Computed values

Task: estimate the HSE result for tetragonal Zn₃Pt (I4/mmm) (remark: doubtful: it includes the strain energy of another functional's geometry).
Answer: ΔHf -0.49 eV/atom

Q: What does PET-OMAD-S (machine-learned potential) give for orthorhombic Hf₄N (Cmmm)?
A: The ΔHf is -0.79 eV/atom.

Task: estimate the GGA-PBEsol result for MgZnSnO4 (Imma).
Answer: ΔHf -1.97 eV/atom

Q: What does PET-OMAD-S+D3(BJ) (machine-learned potential) give for monoclinic ScSb₅Se₆Te₃ (Cm)?
A: The ΔHf is -0.44 eV/atom.

Q: What does rVV10 give for monoclinic SnIrS₄ (C2/m)?
A: The ΔHf is -0.46 eV/atom.

Task: estimate the rMS-RPBEl result for Ca2IrGaO6 (C2/m) (remark: doubtful: it includes the strain energy of another functional's geometry).
Answer: ΔHf -1.72 eV/atom

Q: What does DFT-LDA give for alpha-CsReO4 (I41/amd)?
A: The ΔHf is -2.19 eV/atom.
When CsReO4 (Pnma) is measured, the formation enthalpy is -1076 kJ/mol (298 K).

Task: estimate the r²SCAN result for BiCoO3 (Pnma).
Answer: ΔHf -1.21 eV/atom

Q: What does TM give for BiSbTe3 (Pmn21) (remark: doubtful: it includes the strain energy of another functional's geometry)?
A: The ΔHf is -0.16 eV/atom.

Task: estimate the PET-OMat-S (machine-learned potential) result for orthorhombic Ni₅Fe₃ (Cmmm).
Answer: ΔHf -0.06 eV/atom

Task: estimate the HSE result for orthorhombic Al₃B₂As₅ (Imm2).
Answer: ΔHf -0.26 eV/atom

Task: estimate the DFT-LDA result for hexagonal AuAgCa₂As₂ (P6̄m2) (remark: doubtful: it includes the strain energy of another functional's geometry).
Answer: ΔHf -0.86 eV/atom